Computed values

Compound; Space group; Case; Theory; Result
tetragonal TiGaAcSrO6; P4_2/mmc, No. 131; -; PBE0, of the electrons alone, at long wavelengths; "birefringence δ 0.006; n 2.110"
Mg2Ga; Pnma; compare: elements; PBEsol; GGA-PBEsol bandgap Eg 0.00 eV
triclinic Ti5Zr3Bi8O28; P1, No. 1; -; HSE06; formation energy from the elements -2.33 eV atom⁻¹
orthorhombic Ni5O8; Imm2, No. 44; -; r2SCAN+U; "ρ 5.34 g/cm³; E_compound − E_competing phases 114 meV per atom"
tetragonal Al2Ga2OsRu; P4/mmm, No. 123; -; r2SCAN; total magnetic moment per atom 0.00 μB/atom
Mg15Ti2O14NF4; P2/m; -; r2SCAN; "ρ 3.67 g/cm³; E_compound − E_competing phases 26 meV per atom; crystal binding energy relative to isolated atoms 5.33 eV atom⁻¹; N(EF) 0.04 per eV per atom"
monoclinic TiCu2Se3; C2/m, No. 12; -; HSE06; formation energy from the elements -0.79 eV atom⁻¹
orthorhombic NaSr2AlC4N8; Pban, No. 50; -; HSEsol; calculated band-gap energy 5.04 eV
tetragonal dititanium monoxide; P4_2/mnm, No. 136; -; Meep, on r2SCAN; "polarization extinction ratio (PER) of the wire grid at 365 nm 26.7 dB; wire grid polarizer transmission (365 nm) 66 %"
Sc2CO; R-3m; temperature: 300, bands: hse06, doping: 19; r2SCAN's bands fitted to HSE06's (with spin-orbit coupling); bandgap of the input band structure (HSE06 with spin-orbit coupling, negative if the bands overlap) 0.38 eV
monoclinic CdHgAsP3; C2, No. 5; -; r2SCAN+rVV10 with the gap of HSE06, with independent particles; "extinction coefficient κ of the film at a wavelength of 365 nm 2.34; thin-film refractive index (n) at λ = 365 nm 3.74"
rhombohedral Sc2Ca3S5; R-3m, No. 166; wavelength: 555, thickness: 200; r2SCAN; "color coordinate a* 7; yellowness (b*) 2; CIE 1976 a,b chroma 7; solar absorptance of a flat surface 63 %; visible light transmittance of a film 200 nm thick 9 %; energy width of the hyperbolic regime 0.29 eV"